compound; space group; case; functional; result
CoHfF6; Fm-3m; neutral Co interstitial, 32-atom cell; DFT-PBEsol; "density of states within about 0.4 eV of the Fermi level 0.611 states/eV per atom; spin polarisation near the Fermi level -99.93 %; net spin moment of the cell 13 μB; largest spin moment on one atom 2.431 μB"
HfTiTaPd; P4mm; -; DFT-PBEsol; density of states within about 0.4 eV of the Fermi level 0.908 states/eV per atom
Co2AlSi2; P-3m1; Cu substituting for Co, 1 in 12; AM05; density of states within about 0.4 eV of the Fermi level 0.275 states/eV per atom
HfZrAs2S2; C2; Ge substituting for As, 1 in 10; r2SCAN+SOC; density of states within about 0.4 eV of the Fermi level 0.184 states/eV per atom
HfAuZn4; P6/mmm; neutral gold antisite on the hafnium site (AuHf), 36-site supercell; DFT-HSE06; density of states within about 0.4 eV of the Fermi level 0.285 states/eV per atom
Zr4InN3; P63/mmc; -; DFT-HSE06; density of states within about 0.4 eV of the Fermi level 0.223 states/eV per atom
ZrPdAs; P31m; -; rev-vdW-DF2; density of states within about 0.4 eV of the Fermi level 0.599 states/eV per atom
Hf4TaNb3N8; Pm; W substituting for Hf (site 3 of 4), 1 in 8; r2SCAN+rVV10+SOC; density of states within about 0.4 eV of the Fermi level 0.251 states/eV per atom
ScPd2In7; I4/mmm; -; SOGGA; density of states within about 0.4 eV of the Fermi level 0.356 states/eV per atom
HfZr3NbN5; R3m; -; DFT-HSE06; density of states within about 0.4 eV of the Fermi level 0.280 states/eV per atom
Ca2AgAl7; C222; zinc on the aluminum site (ZnAl) (site 4 of 5), 1 in every 21 substituted; DFT-HSE06; density of states within about 0.4 eV of the Fermi level 0.227 states/eV per atom
TaPd2Cu; I4/mmm; -; DFT-HSE06; density of states within about 0.4 eV of the Fermi level 0.417 states/eV per atom
Ta3W3C2N4; P3m1; vanadium on the tungsten site (site 2 of 3), 16.7% V doping; r2SCAN+D3(BJ)+SOC; density of states within about 0.4 eV of the Fermi level 0.187 states/eV per atom
TiMoAlC; P63mc; -; DFT (LDA); density of states within about 0.4 eV of the Fermi level 0.437 states/eV per atom
La3In3Ga; P-1; neutral indium antisite on the gallium site (InGa), 28-site supercell; mBEEF; density of states within about 0.4 eV of the Fermi level 0.810 states/eV per atom
CrCo2Ga Heusler alloy; -; molybdenum on the chromium site (MoCr), 1 in every 8 substituted; DFT-r2SCAN; "density of states within about 0.4 eV of the Fermi level 0.684 states/eV per atom; spin polarisation near the Fermi level 63.14 %; net spin moment of the cell 24.41 μB; largest spin moment on one atom 1.859 μB"
Sc4AlN3; P63/mmc; -; SOGGA; density of states within about 0.4 eV of the Fermi level 0.279 states/eV per atom
Mg2Rh2Al; P4/mbm; cadmium on the magnesium site (CdMg), 1 in every 12 substituted; r2SCAN+rVV10; density of states within about 0.4 eV of the Fermi level 0.249 states/eV per atom
NiAg7Au4In4; P-43m; -; DFT-HSE06; density of states within about 0.4 eV of the Fermi level 0.262 states/eV per atom
CaCu2Zn3; P6/mmm; -; DFT-PBEsol; density of states within about 0.4 eV of the Fermi level 0.450 states/eV per atom
Ta7Mo5; Cmmm; zirconium on the tantalum site (ZrTa) (next to 8 Ta), 1 in every 14 substituted; DFT-HSE06; density of states within about 0.4 eV of the Fermi level 0.710 states/eV per atom
WC-type NbN; P-6m2; molybdenum on the niobium site (MoNb), 1 in every 18 substituted; DFT-HSE06; density of states within about 0.4 eV of the Fermi level 0.065 states/eV per atom
V3W3Mo; P-1; Re substituting for Mo, 1 in 4; BEEF-vdW; density of states within about 0.4 eV of the Fermi level 0.714 states/eV per atom
AuSn3; C2; -; optPBE-vdW; density of states within about 0.4 eV of the Fermi level 0.452 states/eV per atom